BaInPbH in P3m1, trigonal was studied in r²SCAN+rVV10, where its V/N equals 27.0 Å³ per atom.
HfPt2Al3 in Pmc2_1, orthorhombic was studied in DFT (r2SCAN), where its V/N equals 16.7 Å³ per atom.
Within DFT (r2SCAN), ScPd8Te2 in Immm, orthorhombic is found to have a V/N of 17.2 Å³ per atom.
Within DFT (r2SCAN), Ba2Rh3IrO12 in R3m, rhombohedral is found to have a V/N of 13.9 Å³ per atom.
Within DFT (r2SCAN), AmAgZnP2 in P3m1 is found to have a V/N of 19.7 Å³ per atom.
Within DFT (r2SCAN), Ti12PtIn3 in P4/mmm, tetragonal is found to have a V/N of 18.1 Å³ per atom.
Sm3Au3Bi4 in I-43d, cubic was studied in r²SCAN+rVV10, where its V/N equals 26.0 Å³ per atom.
Ba6GaBr5 in C2/m, monoclinic was studied in r²SCAN+rVV10, where its V/N equals 37.2 Å³ per atom.
Mg3NiO4 in Cmmm, orthorhombic was studied in r²SCAN+U, where its V/N equals 9.2 Å³ per atom.
Ba2LaMnTe5 in Cmc2_1, orthorhombic was studied in r²SCAN+rVV10, where its V/N equals 36.4 Å³ per atom.
Within DFT (r2SCAN), ScCoSi2 in Cmcm, orthorhombic is found to have a V/N of 13.7 Å³ per atom.
Zr4Ge2CN in P-3m1, trigonal was studied in DFT (r2SCAN), where its V/N equals 16.2 Å³ per atom.
Within DFT (r2SCAN), HfNb2Ga4 in I4/mmm, tetragonal is found to have a V/N of 16.9 Å³ per atom.
Within r²SCAN+rVV10, Rb6I2Cl3 in C2/m, monoclinic is found to have a V/N of 44.5 Å³ per atom.
Within DFT (r2SCAN), ScNb2Pd9 in P4/mmm, tetragonal is found to have a V/N of 15.4 Å³ per atom.
La4CICl4 in C2/m, monoclinic was studied in r²SCAN+rVV10, where its V/N equals 30.1 Å³ per atom.